{"formula": "ordered Sr0.5Ca0.5AuGa", "sg": "P-3m1", "case": "(11-20) slab, 9.1 Å film", "xc": "r²SCAN", "surface energy γ [J m-2]": 0.9}
{"formula": "AlSc5N6", "sg": "Cmmm", "case": "(010) slab, 6.6 Å film", "xc": "GGA-PBEsol", "surface energy γ [J m-2]": 1.2}
{"formula": "U2Rh2In", "sg": "P4/mbm", "case": "(100) surface, 11.3 Å film", "xc": "BEEF-vdW", "remark": "doubtful: it includes the strain energy of another functional's geometry", "surface energy γ [J m-2]": 1.5}
{"formula": "Zn5Au2Ir", "sg": "I4/mmm", "case": "(100) slab, 6.0 Å film", "xc": "GGA-PBEsol", "remark": "doubtful: the cells may differ in a second way, such as a distortion that only some of them made, so their differences needn't come from the stated change", "surface energy γ [J m-2]": 1.3}
{"formula": "Al2CuNi", "sg": "Fm-3m", "case": "(110) slab, 10.3 Å film", "xc": "HSE", "remark": "doubtful: it includes the strain energy of another functional's geometry", "surface energy γ [J m-2]": 1.4}
{"formula": "AlCuNb", "sg": "I4mm", "case": "(110) slab, 4.1 Å film", "xc": "HSE", "remark": "doubtful: it includes the strain energy of another functional's geometry", "surface energy γ [J m-2]": 1.8}
{"formula": "KHS", "sg": "Cmcm", "case": "(100) slab, 4.6 Å film", "xc": "GGA-PBEsol", "surface energy γ [J m-2]": 0.2}
{"formula": "MgCa4", "sg": "I4/m", "case": "(101) slab, 11.1 Å film", "xc": "PET-OMat-S (machine-learned potential)", "surface energy γ [J m-2]": 0.5}
{"formula": "Al3PtTaTi", "sg": "Amm2", "case": "(010) slab, 11.6 Å film", "xc": "HSE", "remark": "doubtful: it includes the strain energy of another functional's geometry", "surface energy γ [J m-2]": 2.0}
{"formula": "Ti5Ru", "sg": "P63/mmc", "case": "(10-10) surface, 9.4 Å film", "xc": "HSE", "remark": "doubtful: it includes the strain energy of another functional's geometry", "surface energy γ [J m-2]": 1.7}
{"formula": "La2CoSi", "sg": "R3m", "case": "(11-20) surface, 10.1 Å film", "xc": "HISS", "remark": "doubtful: it includes the strain energy of another functional's geometry", "surface energy γ [J m-2]": 0.9}
{"formula": "SnAg2S2Se", "sg": "Cmc2_1", "case": "(100) slab, 6.1 Å film", "xc": "HSE", "surface energy γ [J m-2]": 0.1}
{"formula": "CaPt2GaSi", "sg": "P4/nmm", "case": "(100) surface, 4.1 Å film", "xc": "r²SCAN", "surface energy γ [J m-2]": 1.1}
{"formula": "Sr2GeO4", "sg": "P21/m", "case": "(010) surface, 14.6 Å film", "xc": "r²SCAN", "surface energy γ [J m-2]": 0.6}
{"formula": "In3Mg8", "sg": "C2/m", "case": "(100) slab, 9.6 Å film", "xc": "PET-OMat-S (machine-learned potential)", "surface energy γ [J m-2]": 0.6}
{"formula": "Cu5Ag", "sg": "Cmmm", "case": "(010) slab, 10.9 Å film", "xc": "DFT-LDA", "remark": "doubtful: it includes the strain energy of another functional's geometry", "surface energy γ [J m-2]": 2.3}
{"formula": "Al2Au2Zr", "sg": "P4/nmm", "case": "(100) slab, 8.1 Å film", "xc": "GGA-PBEsol", "surface energy γ [J m-2]": 1.6}
{"formula": "MoAlN2", "sg": "P3m1", "case": "(11-20) surface, 6.0 Å film", "xc": "HSE", "remark": "doubtful: it includes the strain energy of another functional's geometry", "surface energy γ [J m-2]": 0.9}
{"formula": "Ge6TeSe5", "sg": "Cm", "case": "(010) surface, 11.9 Å film", "xc": "r²SCAN", "surface energy γ [J m-2]": 0.3}
{"formula": "In2Ti2N", "sg": "R-3m", "case": "(11-20) slab, 10.9 Å film", "xc": "SevenNet-0 (machine-learned potential)", "surface energy γ [J m-2]": 1.0}
{"formula": "OsBaF6", "sg": "R-3", "case": "(11-20) slab, 7.5 Å film", "xc": "SevenNet-l3i5+D3(BJ) (machine-learned potential)", "surface energy γ [J m-2]": 0.4}
{"formula": "millerite (NiS)", "sg": "R3m", "case": "(11-20) slab, 4.7 Å film", "xc": "r²SCAN", "surface energy γ [J m-2]": 0.8}
{"formula": "Zn2Cu4Y", "sg": "I4/mmm", "case": "(101) slab, 7.8 Å film", "xc": "vdW-DF3-opt1", "remark": "doubtful: it includes the strain energy of another functional's geometry", "surface energy γ [J m-2]": 1.7}
{"formula": "GaIrSc", "sg": "Pnma", "case": "(100) slab, 12.6 Å film", "xc": "HISS", "remark": "doubtful: it includes the strain energy of another functional's geometry", "surface energy γ [J m-2]": 1.7}
{"formula": "Ga2ZnPdSc4", "sg": "R-3m", "case": "(11-20) slab, 11.7 Å film", "xc": "GGA-PBEsol", "surface energy γ [J m-2]": 1.4}
{"formula": "ordered Hf0.5Zr0.5TaSi", "sg": "I4mm", "case": "(100) slab, 5.7 Å film", "xc": "GGA-PBEsol", "surface energy γ [J m-2]": 2.6}
{"formula": "In2Hf6N", "sg": "P-3m1", "case": "(0001) slab, 10.2 Å film", "xc": "PET-OMAD-S (machine-learned potential)", "surface energy γ [J m-2]": 1.7}
{"formula": "AlIn2AsSb2", "sg": "I-4m2", "case": "(100) slab, 8.8 Å film", "xc": "MS-B86bl", "remark": "doubtful: it includes the strain energy of another functional's geometry", "surface energy γ [J m-2]": 0.4}
{"formula": "CrBr2", "sg": "P42/mnm", "case": "(001) surface, 3.7 Å film", "xc": "GGA-PBEsol", "surface energy γ [J m-2]": 0.2}
{"formula": "BiSn2AgNi3", "sg": "Cm", "case": "(010) slab, 6.3 Å film", "xc": "DFT-LDA", "remark": "doubtful: it includes the strain energy of another functional's geometry", "surface energy γ [J m-2]": 1.2}
{"formula": "Al2Y6C", "sg": "Fm-3m", "case": "(111) slab, 16.6 Å film", "xc": "HISS", "remark": "doubtful: it includes the strain energy of another functional's geometry", "surface energy γ [J m-2]": 1.0}
{"formula": "Ba2As", "sg": "Fm-3m", "case": "(110) slab, 10.9 Å film", "xc": "MACE-MPA-0 (machine-learned potential)", "surface energy γ [J m-2]": 0.3}